Formula, Symmetry, System, Functional, Remark, Result
cubic perovskite BaSnO3, -, -0.5% uniaxial strain along [111], vdW-DF2, -, lowest zone-center optical phonon frequency (negative if imaginary) 103.7 cm^-1
rhombohedral BiSb, R3m, +3% uniaxial strain along [0001], MACE-MPA-0 (machine-learned potential), doubtful: it relaxed to a cell whose proportions differ from the given one's by over 8%, lowest zone-center optical phonon frequency (negative if imaginary) 107.9 cm^-1
NbRu11, R32, -, GFN1-xTB (tight binding), -, lowest zone-center optical phonon frequency (negative if imaginary) 103.6 cm^-1
B2 RuAl, -, +1.6% uniaxial strain along [001], PET-MAD-S 1.6 (machine-learned potential), -, lowest zone-center optical phonon frequency (negative if imaginary) 314.9 cm^-1
rhombohedral MoSeTe, R3m, +1.2% biaxial strain in the (0001) plane, LDA, -, lowest zone-center optical phonon frequency (negative if imaginary) 140.4 cm^-1
hexagonal ordered Sc0.5Al0.5N, P-6m2, on the lattice of InAlN2, PBEsol, -, lowest zone-center optical phonon frequency (negative if imaginary) -286.1 cm^-1
hexagonal CaLi9Co2, P6/mmm, -, PET-OMat-S (machine-learned potential), -, lowest zone-center optical phonon frequency (negative if imaginary) 29.39 cm^-1
NaSbO3, Pm-3m, -, MACE-MPA-0 (machine-learned potential), -, lowest zone-center optical phonon frequency (negative if imaginary) 68.01 cm^-1
tetragonal Ni2SeO, P4/mmm, -, PW91, doubtful, lowest zone-center optical phonon frequency (negative if imaginary) -189.9 cm^-1
fluorite-type CoSi2, Fm-3m, -1.5% biaxial strain in the (001) plane, PBEsol, -, lowest zone-center optical phonon frequency (negative if imaginary) 326.6 cm^-1
tetragonal ThIr2Si2, P4/nmm, -, SevenNet-0 (machine-learned potential), -, lowest zone-center optical phonon frequency (negative if imaginary) 45.43 cm^-1
monoclinic SnGe2Si3N8, C2/m, +3.6% uniaxial strain along [100], PBEsol, -, lowest zone-center optical phonon frequency (negative if imaginary) 101.4 cm^-1
cubic AgTaO3, -, -2% biaxial strain in the (001) plane, PBEsol, -, lowest zone-center optical phonon frequency (negative if imaginary) -152.3 cm^-1
monoclinic CrFeB8, P2/m, -, MACE-MPA-0 (machine-learned potential), -, lowest zone-center optical phonon frequency (negative if imaginary) 226.9 cm^-1
rhombohedral Zn2HfSnO6, R3, at 8 GPa, PBEsol, -, lowest zone-center optical phonon frequency (negative if imaginary) 104.5 cm^-1; mean electronic dielectric constant ε_∞ 4.600; orientationally averaged refractive index in the long-wavelength limit 2.145; refractive index difference n_e − n_o -0.045
monoclinic PdBr2, C2/c, +3.6% shear strain between [001] and [010], PBE+D3(BJ), -, lowest zone-center optical phonon frequency (negative if imaginary) 30.19 cm^-1
B2NP, P3m1, +1% uniaxial strain along [1-100], MACE-MPA-0 (machine-learned potential), -, lowest zone-center optical phonon frequency (negative if imaginary) 268.9 cm^-1
trigonal NiCu2Al3, P-3m1, -, EAM (force field), -, lowest zone-center optical phonon frequency (negative if imaginary) 83.69 cm^-1
trigonal InGaPAs, P3m1, -3% uniaxial strain along [0001], PBE, -, lowest zone-center optical phonon frequency (negative if imaginary) 49.43 cm^-1
HfSiO4, I41/amd, "+3.6% uniaxial strain along [100], other dimensions held", PET-MAD-S 1.6 (machine-learned potential), -, lowest zone-center optical phonon frequency (negative if imaginary) 143.5 cm^-1
orthorhombic Ge5Si, Imm2, +0.5% biaxial strain in the (001) plane, GFN1-xTB (tight binding), -, lowest zone-center optical phonon frequency (negative if imaginary) 65.55 cm^-1
2H-Ge, -, +3% shear strain between [1-100] and [0001], Tersoff (force field), -, lowest zone-center optical phonon frequency (negative if imaginary) 109.3 cm^-1
hexagonal BaZrS3, P63/mmc, -, PBE, -, lowest zone-center optical phonon frequency (negative if imaginary) -56.08 cm^-1
cubic ordered InSb0.75P0.25, P-43m, -, PBEsol, -, lowest zone-center optical phonon frequency (negative if imaginary) 42.77 cm^-1